bcc Mo Σ3(110) twist GB with B solute, interstitial, 4.75 solute atoms per nm²; LAK + Landauer transport (remark: the same calculation in r2SCAN missed its lab check on pure metals' clean boundaries; may not be converged); specific resistance added to the clean boundary's: 0.229 fΩ m²; specific resistance: 1.02 fΩ m²; mean electron reflection probability: 53.2 %; Landauer conductance per area: 0.5208 ×10¹⁵ S/m²
Cu guest atoms at the symmetric (11-21)[1-100] tilt boundary of hcp Ru, substituting for Ru, 4.77 solute atoms per nm²; r2SCAN + Landauer transport (remark: this method missed its lab check on pure metals' clean boundaries; may not be converged); specific resistance added to the clean boundary's: 0.179 fΩ m²; specific resistance: 0.575 fΩ m²; mean electron reflection probability: 47.5 %; Landauer conductance per area: 0.8258 ×10¹⁵ S/m²
C-decorated Σ5 (310)[001] symmetric tilt GB in face-centred cubic Cu, interstitial, 1.24 solute atoms per nm²; LAK + Landauer transport (remark: the same calculation in r2SCAN missed its lab check on pure metals' clean boundaries); specific resistance added to the clean boundary's: 0.155 fΩ m²; specific resistance: 0.312 fΩ m²; mean electron reflection probability: 26.3 %; Landauer conductance per area: 0.8423 ×10¹⁵ S/m²
Σ3 (111)[1-10] symmetric tilt grain boundary of CsCl-structured NiAl with substitutional S on Ni sites, 3.52 solute atoms per nm²; LAK + Landauer transport (remark: the same calculation in r2SCAN missed its lab check on pure metals' clean boundaries; the solute changed the boundary's structure; may not be converged); specific resistance added to the clean boundary's: 0.779 fΩ m²; specific resistance: 1.50 fΩ m²; mean electron reflection probability: 61.7 %; Landauer conductance per area: 0.4126 ×10¹⁵ S/m²